Computed values

With transition-state theory on optB88-vdW//r2SCAN+rVV10, we obtain for bis(ethylbenzene)molybdenum adsorbed on a full inhibitor layer of bis(dimethylamino)dimethylsilane (bound by SiMe2(NMe2)2 → SiC4H12N* + C2H6N*; 1.1 per nm²) on clean TiN(100) (lateral cell area: 1.78 nm²) (remark: not checked against measurements; a structure isn't fully relaxed; with estimated vibrations) an E_a(molecular desorption, 250 °C) in the Arrhenius rate law of 0.90 eV, a log10 of the rate constant for non-dissociative desorption in s⁻¹ at 150 °C of 7.7, a log10 of the rate constant for non-dissociative desorption in s⁻¹ at 250 °C of 9.8 and a log10 of the rate constant for non-dissociative desorption in s⁻¹ at 350 °C of 11.2.
Calculations on an O atom (bonded to 2 Ga and 1 Zn; 3.15 Å from the defect) at an O vacancy holding one H (charge +1; as H on metal; the missing O was bonded to 2 Ga and 2 Zn; nearest metals Ga at 1.8 Å, Zn at 2.0 Å, Ga at 2.5 Å, Zn at 2.7 Å and Zn at 2.9 Å) in amorphous ternary oxide containing gallium and zinc in a mole ratio of 1 to 1 with LAK on r2SCAN geometries (remark: such values missed their lab check; a learned potential made the glass) yield a NQCC C_Q for ¹⁷O of 5.02 MHz.
Calculations on an O atom (bonded to 1 In and 3 Ga; 2.74 Å from the defect) at interstitial H (charge -1; as a hydroxyl; nearest metals Ga at 2.4 Å, Ga at 2.4 Å, Ga at 2.6 Å, In at 2.9 Å and In at 3.1 Å) in amorphous In-Ga oxide (In:Ga = 1:1) with LAK on r2SCAN geometries (remark: such values missed their lab check; a learned potential made the glass; it may ionize in a larger cell; metals trap two of the electrons, and in HSE06 such forms are almost never as stable as charge +1; includes a lasting rearrangement of the glass) yield a NQCC C_Q for ¹⁷O of -3.19 MHz.
Calculations on MoCl5 adsorbed on a full inhibitor layer of benzotriazole (bound by benzotriazole + NH2* → C6H4N3* + NH3; 3.4 per nm²) on a-Si3N4 with an areal density of 4.3 per nm² for NH2 and 4.3 per nm² for NH (lateral cell area: 1.16 nm²) with optB88-vdW//r2SCAN+rVV10 (remark: not checked against measurements; one patch of a glass that a learned potential made; the slab has a lower form) yield a molecular adsorption energy, E(surface + molecule) − E(surface) − E(molecule) of -0.92 eV.
Calculations on an O vacancy near the interface of SiO2 on Si(001) (model 2) (1.4 Å into the Si from interface 1, total charge 0, reaction: Si-Si + H2 → Si-H + H-Si) with r2SCAN+rVV10 (remark: one path at one site in one model; may include a change elsewhere in the stack; not checked against measurements) yield an E_a,rev of 1.77 eV.
Calculations on the O_i–Ge_Si complex in quartz (SiO2) (P3221, no. 154) (charge +2, spin 1, about C1 symmetry, nucleus: O with 2 Si at 1.61 to 1.62 Å, 2.81 Å from the atom with the most spin) with HSE06 yield an oxygen-17 hyperfine interaction tensor eigenvalue closest to zero of 0.15 MHz, a ¹⁷O principal hyperfine coupling constant (middle by magnitude) of 0.23 MHz, a largest-magnitude principal value of the ¹⁷O hyperfine tensor of -3.57 MHz and a core-polarization contribution to the ¹⁷O isotropic hyperfine coupling constant of 0.78 MHz.
With LAK + Landauer transport, we obtain for Ta solute at the bcc Mo Σ7 (321)[-111] STGB (occupying Mo lattice sites, 5.38 solutes per nm²) (remark: the same calculation in r2SCAN missed its lab check on pure metals' clean boundaries; the solute changed the boundary's structure; may not be converged) a segregation-induced change in GB specific resistance of 0.135 fΩ m², a RA of 0.937 fΩ m², a mean electron reflection probability of 51.8 % and a ballistic Landauer conductance per unit area of 0.5529 ×10¹⁵ S/m².
With HSE06, we obtain for Ge_Te in Te-I (using elemental reference phases for the atomic chemical potentials) (remark: an unsure finite-size correction; not checked against measurements) a formation energy with the Fermi level at midgap of 0.47 eV, a most stable charge state with the Fermi level at midgap of -2 e, an energy of formation for net charge -1 with the electron chemical potential at the VBM of 1.17 eV and an energy of formation for net charge -2 with the electron chemical potential at the VBM of 1.20 eV.
With scalar-relativistic r2SCAN, we obtain for the hydrogen–rubidium neutral-atom pair in isolation (lowest-lying state found, taken as positive with the positive pole at Rb) a net electric dipole at a pair distance of 2 Å of 6.53 D.
With optB88-vdW on rev-vdW-DF2 geometries, we obtain for an ordered monolayer of the alcohol C4H10O (R-OH → RO* + ½ H2, R = butyl) on bare Ru(0001) surface (5.29 molecules/nm², 1 per cell) (remark: not checked against measurements; noisy by about 0.05 eV) a surface work function prior to functionalisation of 5.32 eV.
Calculations on the reaction cyclo[CH2CH2CHCHCH2CHCHCH]* → cyclo[CH2CHCHCHCH2CHCHCH]* + H* on Si-terminated PtSi(011) (axes b < a < c) with r2SCAN+rVV10//rev-vdW-DF2 (remark: not checked against measurements; the surface itself rearranges) yield a ΔE_rxn (species adsorbed separately) of -0.40 eV.
With binary-encounter-Bethe (BEB) theory on Hartree-Fock orbitals with an ωB97M-V threshold, we obtain for gaseous WCp (name: (cyclopentadienyl)tungsten) (remark: not checked against measurements; Hartree-Fock's electronic state may differ from DFT's; a ground state's spin is unsure; a structure keeps a stray imaginary mode) a k_iz (Maxwellian, T_e = 2 eV) of 2.9e-15 m³/s, a k_iz (Maxwellian, T_e = 3 eV) of 1.2e-14 m³/s, a k_iz (Maxwellian, T_e = 5 eV) of 4.6e-14 m³/s and a k_iz (Maxwellian, T_e = 10 eV) of 1.7e-13 m³/s.
With HSE06 ΔSCF on r2SCAN geometries, we obtain for an In atom (with a share of the trapped electrons; neighbours O at 2.11, 2.12 and 2.21 Å; nearest metal Zn at 2.64 Å; 1.87 Å from the defect) at an O vacancy (charge 0; the missing O was bonded to 2 In and 1 Zn; nearest metals Zn at 1.6 Å, In at 1.9 Å, In at 2.5 Å, Ga at 3.0 Å and Ga at 3.5 Å) in low-density amorphous InGaZnO4 (4.75 g/cm³) (remark: not checked against measurements; a learned potential made the glass) an In 3d BE shift vs. mean In BE of the defect-free film of -0.18 eV.
With transition-state theory on optB88-vdW//r2SCAN+rVV10, we obtain for dichlorobis(cyclopentadienyl)hafnium adsorbed on Cu2O(100) model of the Cu native oxide, with 5.6 bridging OH sites per nm² (lateral cell area: 1.43 nm²) (remark: not checked against measurements) an E_a(molecular desorption, 250 °C) in the Arrhenius rate law of 1.09 eV, a log10 of the rate constant for non-dissociative desorption in s⁻¹ at 150 °C of 5.5, a log10 of the rate constant for non-dissociative desorption in s⁻¹ at 250 °C of 8.0, a log10 of the rate constant for non-dissociative desorption in s⁻¹ at 350 °C of 9.7 and a log10 of the rate constant for non-dissociative desorption in s⁻¹ at 450 °C of 10.9.
With transition-state theory on HSE06-D3(BJ)//r2SCAN+rVV10 with a ωB97M-V cluster correction, we obtain for the etch step (*Si)GeH2F + HCl(g) → *SiH + GeH2ClF(g) (HCl breaking the last Ge-Si back bond) on Si(111) surface with each topmost Si atom bonded to one H atom (periodic slab with a lateral area of 1.15 nm²) (remark: r2SCAN+rVV10 missed its lab check on barriers) a log10 of the elementary-step rate per free surface site in s⁻¹ from the gas at p = 1 Torr and T = 25 °C of -22.3, a log10 of the elementary-step rate per free surface site in s⁻¹ from the gas at p = 1 Torr and T = 250 °C of -11.8, a log10 of the elementary-step rate per free surface site in s⁻¹ from the gas at p = 1 Torr and T = 600 °C of -6.1, a log base 10 of the per-second reaction rate constant of the adsorbed species at 25 °C of -17.3, a log base 10 of the per-second reaction rate constant of the adsorbed species at 250 °C of -4.9 and a log base 10 of the per-second reaction rate constant of the adsorbed species at 600 °C of 1.7.
Calculations on layered hexagonal (held flat) AlN with compensating vacancies on 2.08% of the cation sites and compensating vacancies on 2.08% of the N sites (Al47N47 cell at its equilibrium lattice parameters) with r2SCAN+rVV10 (remark: not checked against measurements) yield a relative energy (wurtzite phase = 0) of 164.8 meV per formula unit.